| formula | space group | case | functional | remark | result |
|---|---|---|---|---|---|
| amorphous In-Zn-O with In:Zn = 1:2 | - | O atom (bonded to 3 In and 1 Zn; 2.73 Å from the defect) at an O vacancy holding one H (charge -1; as H on metal; the missing O was bonded to 3 In and 1 Zn; nearest metals In at 2.2 Å, In at 2.2 Å, Zn at 2.3 Å, In at 2.3 Å and In at 3.1 Å) | HSE06 on r2SCAN geometries | such values missed their lab check; a learned potential made the glass; it may ionize in a larger cell; metals trap two of the electrons, and in HSE06 such forms are almost never as stable as charge +1 | C_Q(¹⁷O) -1.83 MHz |
| hexagonal titanium silicocarbide | P6_3/mmc | added Cd atom, having taken the site of one Si, which it pushed off | DFT-r2SCAN | - | QTAIM atomic charge q(Cd) -0.69 e; Cd site moment, m(Cd) 0 μ_B; relaxation volume 17.1 Å^3; shortest Cd-Ti interatomic distance 2.76 Å; shortest Cd-Si interatomic distance 2.96 Å |
| atomic H adsorbed on Ir(211) precovered with 2.2 (EtCp) per nm² | - | 1.82 nm² cell | optB88-vdW//rev-vdW-DF2 | the same calculation in rev-vdW-DF2 missed its lab check on clean surfaces | formation energy with H2(g) as the reference state -0.60 eV |
| interstitial C atom close to the interface between Al2O3 and 4H-SiC(0001) | - | 4.0 Å into the amorphous Al2O3 from interface 2, the C face, (000-1), of 4H-SiC against Al2O3, bonded to 1 Al + 2 O at charge +2, bonded to 5 Al at charge -4 | DFT-r2SCAN | one site in one model; includes a wider rearrangement of the stack; not converged with the cell's size; the same calculation in HSE06 missed its lab check | effective correlation energy U for defect charge q = +1 -0.47 eV |